{"formula": "Mg14ZrAl", "sg": "Amm2", "case": "Pb(Mg) center (site 5 of 7), 1 of 28 replaced", "xc": "AM05", "remark": "doubtful: it includes the strain energy of another functional's geometry", "ΔE_sub [eV]": -0.21}
{"formula": "Ca2LaAgF8", "sg": "I4/mmm", "case": "Y(Ca) center, 1 of 4 replaced", "xc": "DFT-PBEsol", "ΔE_sub [eV]": 0.87}
{"formula": "Ca3Pd4Sn2", "sg": "C2/m", "case": "Ga(Sn) center, 1 of 8 replaced", "xc": "PET-OMAD-S (machine-learned potential)", "ΔE_sub [eV]": 0.18}
{"formula": "ZrAuAl2", "sg": "P4/mmm", "case": "Hg substituting for Al, 1 in 16", "xc": "vdW-DF2", "remark": "doubtful", "ΔE_sub [eV]": 1.47}
{"formula": "Cd2HgSeTe2", "sg": "P3m1", "case": "Sb(Se) center (site 1 of 2), 1 of 6 replaced", "xc": "TM", "remark": "doubtful: it includes the strain energy of another functional's geometry", "ΔE_sub [eV]": 1.97}
{"formula": "Ni3Ga7", "sg": "Im-3m", "case": "Fe(Ni) center, 1 of 12 replaced", "xc": "DFT-r2SCAN", "ΔE_sub [eV]": 1.74}
{"formula": "wolframite-type NiMoO4", "sg": "P2/c", "case": "Zr substituting for Ni, 1 in 4", "xc": "DFT-PBEsol", "remark": "not the ground state", "ΔE_sub [eV]": -6.52}
{"formula": "Pt2Ga2Al", "sg": "P-3m1", "case": "Sn(Ga) center, 1 of 18 replaced", "xc": "DFT-HSE06", "ΔE_sub [eV]": 0.71}